DFT results

We ran MACE-MPA-0 (machine-learned potential) on a neutral vacant Tl site in cubic SmTl [Pm-3m] (samarium-rich, 32 atoms/cell) and found that its defect formation energy is 0.64 eV. When a neutral Al-on-Ag antisite (site 4 of 4) in monoclinic Ag<sub>2</sub>Al [Cm] (aluminum-rich, 36 atoms/cell) is calculated with OFR2 (remark: doubtful: it includes the strain energy of another functional's geometry), the defect formation energy is 0.04 eV. When a neutral vacant Cl site (site 3 of 3) in monoclinic TiCl<sub>3</sub> [C2/c] (titanium-rich, 32 atoms/cell) is calculated with rVV10, the defect formation energy is 0.86 eV. When a neutral vacant La site (next to 1 As, 2 S and 3 Te) in rhombohedral La<sub>8</sub>AsTe<sub>4</sub>S<sub>3</sub> [R-3m] (32-site supercell, all Δμ = 0 relative to the elemental phases) is calculated with r2SCAN+SOC (remark: doubtful: it includes the strain energy of another functional's geometry), the defect formation energy is 2.62 eV. When a neutral vacant Mg site in hexagonal RbMgCl<sub>3</sub> [P6<sub>3</sub>/mmc] (40-site supercell, all Δμ = 0 relative to the elemental phases) is calculated with SevenNet-0 (machine-learned potential), the defect formation energy is 6.07 eV. We ran PBEsol on a neutral vacant Ga site (5-fold site) in tetragonal Y<sub>2</sub>Ni<sub>4</sub>Ga<sub>3</sub>Si [P-4m2] (30-site supercell, all Δμ = 0 relative to the elemental phases) and found that its defect formation energy is 2.39 eV. When a neutral native Zn interstitial in orthorhombic ZnV<sub>2</sub>O<sub>6</sub> [Amm2] (36-site supercell, all Δμ = 0 relative to the elemental phases) is calculated with r2SCAN, the defect formation energy is -2.15 eV. We ran r2SCAN on a neutral vacant Y site (6-fold site) in rhombohedral Y<sub>8</sub>BTe<sub>4</sub>S<sub>3</sub> [R-3m] (32-site supercell, all Δμ = 0 relative to the elemental phases) and found that its defect formation energy is 2.59 eV. We ran r2SCAN+SOC on a neutral As vacancy in Sr2In2Bi2As [C2/m] (28-atom cell, from the pure elements) (remark: doubtful: it includes the strain energy of another functional's geometry) and found that its defect formation energy is 2.00 eV. We ran r2SCAN on a neutral O interstitial in monoclinic In<sub>3</sub>N<sub>2</sub>P [Cc] (36-site supercell, all Δμ = 0 relative to the elemental phases) and found that its defect formation energy is -1.07 eV. When a neutral native O interstitial in cubic Pb<sub>2</sub>AlTaO<sub>6</sub> [Fm-3m] (30-site supercell, all Δμ = 0 relative to the elemental phases) is calculated with MACE-MPA-0 (machine-learned potential), the defect formation energy is 1.69 eV. We ran r2SCAN+rVV10 on a neutral H interstitial in NaFeS2O8 [C2/m] (36-atom cell, from the pure elements) (remark: not the ground state) and found that its defect formation energy is -0.41 eV. We ran HSE06 on a neutral vacant Br site in orthorhombic TlBr [Cmcm] (bromine-rich, 24 atoms/cell) (remark: doubtful: it includes the strain energy of another functional's geometry) and found that its defect formation energy is 2.86 eV. When a neutral Ge-on-S antisite (site 3 of 4) in KLaGeS4 [P21] (28-atom cell, from the pure elements) is calculated with LAK (remark: doubtful: it includes the strain energy of another functional's geometry), the defect formation energy is 4.17 eV. When a neutral native Si interstitial in trigonal SnSi<sub>11</sub> [P31m] (tin-rich, 36 atoms/cell) is calculated with MACE-MPA-0 (machine-learned potential), the defect formation energy is 2.23 eV. We ran HSE06 on a neutral vacant C site (site 2 of 3) in rhombohedral Zr<sub>2</sub>Ti<sub>3</sub>C<sub>5</sub> [R-3m] (40-site supercell, all Δμ = 0 relative to the elemental phases) (remark: doubtful: it includes the strain energy of another functional's geometry) and found that its defect formation energy is 0.98 eV. When a neutral Pt-on-Si antisite (3-fold site) in monoclinic YPtSi<sub>2</sub> [P2<sub>1</sub>/m] (32-site supercell, all Δμ = 0 relative to the elemental phases) is calculated with PBEsol, the defect formation energy is -0.53 eV. We ran r2SCAN+rVV10 on a neutral native Ni interstitial in monoclinic Zr<sub>3</sub>Ti<sub>4</sub>NiSi<sub>8</sub> [Pm] (32-site supercell, all Δμ = 0 relative to the elemental phases) and found that its defect formation energy is -0.51 eV. We ran r2SCAN+SOC on a neutral Sn vacancy in LuPdSn [P31m] (27-atom cell, from the pure elements) (remark: doubtful: it includes the strain energy of another functional's geometry) and found that its defect formation energy is 2.22 eV. We ran PBEsol on a neutral vacant In site (4-fold site) in tetragonal Sr<sub>2</sub>Ag<sub>4</sub>In<sub>3</sub>Al [P-4m2] (30-site supercell, all Δμ = 0 relative to the elemental phases) and found that its defect formation energy is 1.08 eV. We ran HSE06 on a neutral P-on-Co antisite in monoclinic MnCoP<sub>6</sub> [C2/m] (32-site supercell, all Δμ = 0 relative to the elemental phases) (remark: doubtful: it includes the strain energy of another functional's geometry) and found that its defect formation energy is 2.79 eV. We ran rVV10 on a neutral vacant S site (site 3 of 5) in trigonal Hf<sub>2</sub>ZrTi<sub>2</sub>S<sub>10</sub> [P-3m1] (45-site supercell, all Δμ = 0 relative to the elemental phases) and found that its defect formation energy is 3.99 eV. We ran LDA on a neutral vacant O site (site 2 of 8) in monoclinic Al<sub>2</sub>TaNbO<sub>8</sub> [Cm] (36-site supercell, all Δμ = 0 relative to the elemental phases) (remark: doubtful: it includes the strain energy of another functional's geometry) and found that its defect formation energy is 6.94 eV. We ran SG4 on a neutral Ar interstitial in tetragonal Sr<sub>2</sub>CaCu<sub>2</sub> [P4/mbm] (30-site supercell, all Δμ = 0 relative to the elemental phases) (remark: doubtful: it includes the strain energy of another functional's geometry) and found that its defect formation energy is 2.60 eV.